{"compound": "clean Si(100)-p(2×2) surface with asymmetric dimers", "system": "Cl atom (bonded to Al, and to Si of the surface; one of 2 alike) of intact adsorbed AlMeCl2, areal coverage of 0.85 per square nanometer", "method": "r2SCAN ΔSCF on r2SCAN+rVV10 geometries", "remark": "its lab check passed, but had no case like this; at best metastable, as a reacted form is lower", "Cl 2p3/2 XPS binding energy referred to the vacuum level of the surface before adsorption and calibrated to a single measured peak [eV]": 204.87}
{"compound": "bare a-InGaZnO4 slab", "system": "etch step (*Cl)(*O)2ZnCl → the surface without it + ZnCl2(g) (ZnCl2 leaving; once the site has reacted with 2 HCl), surface unit cell of 1.16 nm²", "method": "RPBE//r2SCAN+rVV10", "remark": "not checked against measurements; one patch of a glass that a learned potential made; other bonds change too; the products lie above the transition state; the saddle covers only part of the step", "overall barrier including desorption (largest rise from any state to a later one) [eV]": 0.45}
{"compound": "monoclinic HfO2", "space_group": "P21/c", "system": "Tc on Hf's site, net spin 1 μB at charge -4 and 0 μB at charge -5", "method": "DD-r2SCAN", "remark": "one charge is never the lowest (negative U); such values missed their lab check", "reorganization energy in charge state -4, from the optimized geometry of charge state -5 [eV]": 0.89, "Huang-Rhys parameter for charge state -4, from the relaxed geometry of charge state -5": 24, "accepting-mode phonon energy ħΩ for charge state -4, along the -4/-5 configuration coordinate [meV]": 30, "reorganization energy in charge state -5, from the optimized geometry of charge state -4 [eV]": 0.85, "Huang-Rhys parameter for charge state -5, from the relaxed geometry of charge state -4": 23, "accepting-mode phonon energy ħΩ for charge state -5, along the -4/-5 configuration coordinate [meV]": 29}
{"compound": "step in which adsorbed MoHOCl3 and adsorbed H react to give adsorbed MoOCl3 and adsorbed H2 on Mo(110)", "method": "RPBE//rev-vdW-DF2", "remark": "only an estimate, as no saddle converged", "activation energy relative to the separately adsorbed reactants [eV]": 0.94}
{"compound": "bixbyite In2O3", "system": "Zn(In) center, charge 0, spin 1/2, on the In site with 6 O at a mean 2.19 Å, about C2 symmetry, nucleus: Zn with 6 O at 2.10 to 2.20 Å, part of the defect, 2.1 Å from the atom with the most spin", "method": "r2SCAN on HSE06 geometries", "remark": "a lower, rearranged state exists", "quadrupole coupling constant of ⁶⁷Zn [MHz]": -3.75, "Voronoi spin population of the atom [electrons]": 0.034}
{"compound": "cathodic reaction of [As(HPO4)(OH)4]⁻ with 2 H⁺ and 2 e⁻ to give [As(HPO4)(OH)2]⁻ and 2 H2O in aqueous media", "system": "ligand, in any protonation state: phosphate", "method": "LC-ωPBE-D3(BJ)/SMD//B3LYP-D4 with no outer waters", "remark": "the same calculation in ωB97M-V/SMD missed its lab check; the method's mean absolute error on like measurements is 0.44 V", "E° vs SHE [V]": 0.61}
{"compound": "O_i in a-Ga-Zn-O (Ga:Zn = 1:2)", "system": "site hosting a peroxo group at defect charge 0, one O having Ga and Zn neighbors at 1.89 and 2.03 Å respectively, its partner three Zn at 2.05, 2.23 and 2.24 Å", "method": "HSE", "remark": "a learned potential made the glass; not checked against measurements, and a related check on crystals missed; the RPA puts such levels lower in energy; one site in one model", "transition level (0/-2) below E_c [eV]": 1.38}
{"compound": "aqueous etch step in which H2O, aided by the F⁻ ion, breaks the Si-Ge bond of the SiGe model cluster Si(GeH3)(OH)2-GeH3", "system": "microsolvated by 3 additional H2O, c(etchant) = 1 mol/L, direct path without an adduct", "method": "ωB97M-V/SMD//B3LYP-D4", "remark": "this method missed its lab check; ωB97M-V's barriers for Ge and SiGe are far above those from measured etch rates", "electronic part (gas phase) of the Gibbs activation barrier at 25 °C [kJ/mol]": -74.8, "continuum solvation contribution to the Gibbs energy of activation at 25 °C [kJ/mol]": 74.9, "zero-point energy contribution to the Gibbs free energy of activation at 25 °C [kJ/mol]": 1.1, "thermal enthalpy contribution to the Gibbs free energy of activation at 25 °C [kJ/mol]": -1.3, "ΔG‡ − ΔH‡ at 25 °C (entropic term, −TΔS‡) [kJ/mol]": 58.3}
{"compound": "elementary step Al(CH3)3Cl* + * → Al(CH3)3* + Cl* on RuAl(100) with Al termination", "method": "harmonic transition-state theory on r2SCAN+rVV10//rev-vdW-DF2", "remark": "the same calculation in rev-vdW-DF2 missed its lab check on barriers; an adsorbate has partly split", "decadic logarithm of the forward rate coefficient in s⁻¹ at 200 °C": 11.7, "decadic logarithm of the forward rate coefficient in s⁻¹ at 300 °C": 11.9, "decadic logarithm of the forward rate coefficient in s⁻¹ at 400 °C": 12.0}
{"compound": "asymmetric 67° (1 -2 0)/(-1 -4 2) bicrystal boundary in RhSi (MnP prototype)", "method": "r²SCAN", "excess volume per unit area [angstrom]": 0.22, "shortest silicon-silicon distance [angstrom]": 2.31, "minimum Si–Rh separation [angstrom]": 2.29, "shortest rhodium-rhodium distance [angstrom]": 2.78}
{"compound": "clean (001) surface of C54-TiSi2", "system": "MoCl5 adsorbed on a full inhibitor layer of aniline (bound by aniline → C6H6N* + H*; 4.5 per nm²), less one molecule per cell,, 1.57 nm² surface unit cell, gas-phase pressure of 10 Pa", "method": "transition-state theory on rev-vdW-DF2//r2SCAN+rVV10", "remark": "not checked against measurements; the slab has a lower form; with estimated vibrations", "common logarithm of the fraction of sites occupied by the intact molecule at equilibrium at 400 °C, disregarding reactions": -1.8}
{"compound": "gaseous FeCp2", "system": "name: bis(cyclopentadienyl)iron", "method": "B2GP-PLYP-D3(BJ)//ωB97X-D3(BJ)", "ionisation energy (vertical) [eV]": 6.52}
{"compound": "substitutional In impurity at a lattice site 2.1 Å beneath the (0001) surface of Ru", "method": "RPBE on rescaled rev-vdW-DF2 geometries", "remark": "the same calculation in rev-vdW-DF2 missed its lab check on pure metals", "ΔE_sub (In from InH3(g) − 3/2 H2(g), Ru to Ru(s)) [eV]": -0.51, "segregation energy E_seg with respect to the same type of site at a depth of 4.2 Å (negative if this site is favoured) [eV]": 0.09}
{"compound": "reaction TaClBr3(g) + e⁻ → TaClBr2(g) + Br⁻(g)", "method": "B2GP-PLYP-D3(BJ)//ωB97X-D3(BJ)", "remark": "not checked against measurements; a ground state's spin is unsure", "thermochemical reaction threshold ΔE(0 K) [eV]": 0.72}
{"compound": "amorphous multicomponent oxide with In, Ga and Zn cations in a mole ratio of 10:1:1", "system": "O atom (of a hydroxyl; neighbours In at 2.24 Å (which has 6 O), In at 2.32 Å (3 O), In at 2.38 Å (6 O); H at 0.984 Å; 0.98 Å from the defect) at interstitial H (charge -1; as a hydroxyl; nearest metals In at 2.4 Å, In at 2.5 Å, In at 2.6 Å, In at 2.9 Å and In at 3.1 Å)", "method": "LAK ΔSCF on r2SCAN geometries", "remark": "a learned potential made the glass; it may ionize in a larger cell; metals trap two of the electrons, and in HSE06 such forms are almost never as stable as charge +1; without the cell's charged background, about 0.2 eV higher per unit of positive charge", "O 1s binding energy relative to the average for oxygen in the defect-free film [eV]": 1.34}
{"compound": "the reaction SiBr3Cl* → SiBr3* + Cl* on Si-terminated tetragonal MoSi2(112)", "method": "r2SCAN+rVV10//rev-vdW-DF2", "remark": "not checked against measurements", "reaction energy with each species adsorbed separately [eV]": -1.62}
{"compound": "F on O's site in amorphous In-Zn oxide (In:Zn = 1:5)", "system": "at an O site originally bonded to Zn at 1.96 Å, Zn at 1.99 Å, Zn at 2.01 Å, Zn at 2.09 Å", "method": "HISS", "remark": "a learned potential made the glass; not checked against measurements; one site in one model", "V_O filling energy per ½F2 (charge 0 vacant, +1 occupied, ε_F at the CBM, negative if energy is released) [eV]": -4.55, "V_O filling energy per ½F2 (charge +2 vacant, +1 occupied, ε_F at the CBM, negative if energy is released) [eV]": -4.51}
{"compound": "O vacancy near the interface between monoclinic HfO2(001) and amorphous SiO2, HfO2 on top", "system": "2.5 Å into the monoclinic HfO2 from interface 1, total charge +2, reaction: H in the O vacancy + H on a nearby anion → the vacancy + H2", "method": "r²SCAN", "remark": "one path at one site in one model; only H's modes are counted; not checked against measurements", "ΔZPE of the forward barrier for H [eV]": -0.117, "zero-point energy correction to the forward activation energy, with deuterium [eV]": -0.083, "ΔZPE‡_rev (H) [eV]": -0.072, "zero-point shift of the backward barrier, ²H [eV]": -0.051, "ZPE correction to the reaction energy (H) [eV]": -0.045, "reaction-energy shift from zero-point motion for ²H [eV]": -0.032}
{"compound": "initially bare MgO(100), after adsorbing 0.7 HF per nm²", "system": "1.41 nm² cell", "method": "r2SCAN+rVV10", "back bonds broken per computational cell": 0.0}
{"compound": "wurtzite AlN", "space_group": "#186", "system": "C(i) center, spin state with total moment 1 μB for defect charge +1 and 2 μB for defect charge 0", "method": "HISS", "remark": "the spin is unsure; such barriers missed their lab check, and real ones can be far lower", "E_b,n (classical, CC diagram, q = +1 before capture) [eV]": 2.21, "Marcus electron-capture barrier, q = +1 [eV]": 1.09, "classical thermal barrier for hole capture from the 1D configuration-coordinate model, starting charge state 0 [eV]": 1.04, "Marcus hole-capture barrier, q = 0 [eV]": 0.99}
{"compound": "clean TiN(100) surface", "system": "reaction Ru(EtCp)(dmpd) → Ru(dmpd)* + EtCp* (Ru(EtCp)(dmpd) = (2,4-dimethylpentadienyl)(ethylcyclopentadienyl)ruthenium) at a full inhibitor layer of pyridine (bound by pyridine → C5H4N* + ½ H2; 4.5 per nm²), 1.78 nm² surface unit cell, gas-phase pressure of 10 Pa", "method": "transition-state theory on rev-vdW-DF2//r2SCAN+rVV10", "remark": "not checked against measurements; from a constrained structure, not a true saddle; with estimated vibrations", "log10(k/s⁻¹) from the adsorbed state at 250 °C": -61.7}
{"compound": "HfCl4 adsorbed on fluorinated monoclinic ZrO2(-111), with 18.0 F per nm²", "system": "coverage 0.75 per nm², intact", "method": "HSE06-D3//r2SCAN+rVV10", "remark": "not checked against measurements; the surface is metastable, as it has a lower form; a bond of the surface opens", "binding energy to the surface (negative if bound) [eV]": -1.04}
{"compound": "NiAl", "space_group": "Pm-3m", "system": "Zr on Ni's site, rich limits set by the pure elements or spontaneous vacancies, ignoring other compounds", "method": "r²SCAN", "remark": "not checked against measurements", "Zr impurity formation energy in the Ni-rich limit, referenced to bulk Zr [eV]": 3.09, "Zr impurity formation energy in the Al-rich limit, referenced to bulk Zr [eV]": 2.03}
{"compound": "CH3CH(CH3)NC(CH3)O_ads on cobalt (0001)", "method": "rev-vdW-DF2", "Bader net charge Q_ads [e]": -0.58, "work function change upon adsorption at one adsorbate per 0.85 nm² [eV]": -1.53, "highest unscaled harmonic adsorbate frequency ω_max [cm-1]": 3058}
{"compound": "Mo3Al", "space_group": "#223", "system": "bound F–vacancy pair, with the vacancy on the Al site,, F coordinated by 5 Mo, vacancy formation energy included, F referenced to F2 gas and removed Al to elemental Al", "method": "r2SCAN+rVV10 on rescaled r2SCAN geometries", "remark": "not checked against measurements", "dissolution energy neglecting zero-point vibrations [eV]": 2.25, "ZPE-corrected solution energy (ZPE from r2SCAN) [eV]": 2.27}
{"compound": "gas-phase reaction MoI3 + NH3 → MoI2(NH2) + HI", "method": "transition-state theory on r2SCAN-D4//PBE0-D3(BJ)", "remark": "not checked against measurements; the barrier from the reactants' complex may be much higher", "log10 of the effective first-order rate constant in s⁻¹ for 100 Pa of coreactant at 200 °C": -3.8, "log10 of the effective first-order rate constant in s⁻¹ for 100 Pa of coreactant at 300 °C": -2.5, "log10 of the effective first-order rate constant in s⁻¹ for 100 Pa of coreactant at 400 °C": -1.6}
{"compound": "YAl3N4", "space_group": "#8", "system": "Zn(Y) center, alloy with ordered site occupancies", "method": "HSE", "remark": "a charge may not be stable; not checked against measurements", "full width at half maximum of the emission band at 300 K for electron capture at charge 0 [eV]": 0.58}
{"compound": "IrAl", "space_group": "Pm-3m", "system": "randomly placed interstitial H atoms, 6.1 per 100 lattice sites, atoms at rest, averaged over directions", "method": "r2SCAN + Kubo-Greenwood on PBEsol geometries", "remark": "not checked against measurements; over 15% unsure, as the sampled cells differ; the extrapolation to zero broadening is over 20% unsure; spin-orbit coupling, which is left out, would probably raise it; a cell changed shape, which a film might not allow; not fully relaxed", "residual resistivity ρ_0 [uOhm cm]": 33.9, "concentration-normalised residual resistivity of the defects [μΩ cm per % of sites]": 5.5}
{"compound": "a-SiO2 slab with 4.1 surface OH per nm²", "system": "reaction O-H* + Ru(EtCp)2 → O-Ru(EtCp)* + EtCpH (Ru(EtCp)2 = bis(ethylcyclopentadienyl)ruthenium) at a full inhibitor layer of butyltrihydroxysilane (bound by Si(nBu)(OH)3 + H* → SiC4H11O2* + H2O; 2.8 per nm²), 1.45 nm² surface unit cell, gas-phase pressure of 10 Pa", "method": "transition-state theory on optB88-vdW//r2SCAN+rVV10", "remark": "not checked against measurements; from a constrained structure, not a true saddle; one patch of a glass that a learned potential made; the slab has a lower form; with estimated vibrations", "log10(net TOF / s⁻¹) at 150 °C, without competing reactions": -25.4, "log10(net TOF / s⁻¹) at 250 °C, without competing reactions": -21.1, "log10(net TOF / s⁻¹) at 350 °C, without competing reactions": -18.2}
{"compound": "amorphous Si3N4 with 4.3 NH2 and 4.3 NH per nm²", "system": "reaction Ru(chd)(CO)3 → Ru(chd)(CO)2* + CO (Ru(chd)(CO)3 = tricarbonyl(1,3-cyclohexadiene)ruthenium) at a full inhibitor layer of acetylacetone (enol) (bound by Hacac + NH2* → C5H7O2* + NH3; 3.4 per nm²), less one molecule per cell,, 1.16 nm² cell", "method": "HSE06-D3(BJ)//r2SCAN+rVV10", "remark": "not checked against measurements; a lower path may exist; from a constrained structure, not a true saddle; its edge-sharing tetrahedra may be unusually reactive; one patch of a glass that a learned potential made; the slab has a lower form", "energy of the transition state with respect to the separated reactants [eV]": 1.77, "activation energy E_a referenced to the adsorbed state [eV]": 2.53, "ΔE_TS, inhibited minus uninhibited surface, each at its best site [eV]": 0.97}
{"compound": "OH⁻-induced Si–Si bond breaking in SiH(OSiH3)2–SiH3 in water (cluster model for native silicon oxide)", "system": "3 additional explicit H₂O, etchant at 1 mol L⁻¹, associative reaction path", "method": "PBE0-D3(BJ)/SMD//B3LYP-D4", "remark": "this method missed its lab check", "complexation free energy at 25 °C (reactant complex minus separated reactants) [kJ/mol]": 42.2, "Gibbs energy change from the separated reactants to the first intermediate (adduct) at 25 °C [kJ/mol]": 1.2, "ΔG‡ of TS2 (Si–Si scission, 25 °C) measured from the separated reactants [kJ/mol]": 19.3, "G(INT2) − G(separated reactants) at 25 °C (bond broken, new group on the center) [kJ/mol]": -8.9, "Gibbs free energy change from the separated reactants to the product complex at 25 °C [kJ/mol]": -112.9}
{"compound": "polar orthorhombic (Pca21) HfO2 with Be on 3.12% of the cation sites and compensating vacancies on 1.56% of the O sites", "system": "(111)-oriented film, ε = 0% (biaxial), one Hf31BeO63 special quasirandom structure, monodomain, x1 along the long cell axis, x3 along P referenced to fluorite", "method": "GGA-PBEsol", "remark": "not checked against measurements", "elastic stiffness coefficient c11 (Voigt notation) [GPa]": 360, "elastic stiffness coefficient c22 (Voigt notation) [GPa]": 370, "elastic stiffness coefficient c33 (Voigt notation) [GPa]": 358, "elastic stiffness coefficient c23 (Voigt notation) [GPa]": 119, "elastic stiffness coefficient c13 (Voigt notation) [GPa]": 112, "elastic stiffness coefficient c12 (Voigt notation) [GPa]": 143}